Benchmark for YNiBC (P4/nmm)

Band gap. Calculations give 0.00 eV with r2SCAN+rVV10, 0.00 eV with r²SCAN, 0.00 eV with GGA-PBEsol, 0.00 eV with DFT-LDA and 0.00 eV with GGA-PBE. Measurements give 0 eV (a metal, no gap).

Superconducting temperature. Calculations give 0 K with r²SCAN. In the lab it is 0.7 K.